Formula	Symmetry	System	Theory	Remark	Result
InS9	P-3, trigonal	-	HSE06 hybrid DFT	-	formation enthalpy -0.07 eV/atom
BiDySbAsSe6	P21/m, monoclinic	-	r2SCAN+rVV10	-	average volume per atom 26.4 Å3/atom
YSiS	P3m1, trigonal	wavelength: 633, thickness: 10	DFT (PBEsol)	-	minimum principal-axis plasma energy ħω_p,min 0.37 eV; intermediate-to-maximum principal plasma frequency ratio 1; spectral width of the transparent region above the lowest plasmon frequency 0.00 eV; reflectance at 633 nm 14 %; plasmonic quality factor −ε1/ε2 at 633 nm 0.00; lightness in CIE L*a*b* colour space 49
Be4SiAs2Se3	I-4m2	temperature: 300, grain: 20	Boltzmann equation in r2SCAN	-	direction-averaged lattice contribution to the thermal conductivity at 300 K from Boltzmann transport theory at the r2SCAN level 75.24 W/(m K); minimum over directions of the lattice thermal conductivity κl at 300 K from r2SCAN Boltzmann transport 49.70 W/(m K); ratio of maximum to minimum directional lattice thermal conductivity at 300 K from the Boltzmann transport equation with the r2SCAN functional 1.77; average phonon broadening relative to mode frequency at 300 K from the BTE with the r2SCAN functional 0.23 %; relative coherence contribution to the lattice thermal conductivity at 300 K (BTE, r2SCAN) 0.20 %; average lattice thermal conductivity at 300 K for a grain size of 20 nm (r2SCAN) 9.96 W/(m K)
orthorhombic W3Y2O12	-	-	HSE06 hybrid DFT	-	calculated smallest direct band-gap energy Eg,dir 6.23 eV; calculated band gap with SOC 6.16 eV
AlPr2Ge4	Pnma, orthorhombic	-	DFT (PBEsol)	4f moments left out	net spin moment 0.00 μB/atom
W3Ta2Ge2Si8	I4/mmm, tetragonal	-	r2SCAN+rVV10	-	average volume per atom 14.1 Å3/atom
Sn2Li2Te3	R-3m, rhombohedral	-	r2SCANh	-	calculated smallest direct band-gap energy Eg,dir 1.19 eV; calculated band gap with SOC 0.96 eV; calculated density 5.25 g/cm^3; signed distance to the hull of all other phases (positive above) 41 meV/atom
Mo4Ta2C3N3	Cm, monoclinic	-	r2SCAN meta-GGA	-	bulk modulus B0 360 GPa
Al2KGeAs	P63mc, hexagonal	-	r2SCAN+rVV10	-	formation enthalpy -0.43 eV/atom
AuCu9Ca2	P-6m2, hexagonal	-	r2SCAN meta-GGA	-	calculated density 7.67 g/cm^3; signed distance to the hull of all other phases (positive above) 32 meV/atom; cohesive energy (E_coh) 3.72 eV/atom; DOS at the Fermi level 0.39 per eV per atom
Tm5As2S4	P2/m, monoclinic	(100) surface plane	r2SCAN meta-GGA	-	specific surface energy 0.95 J/m^2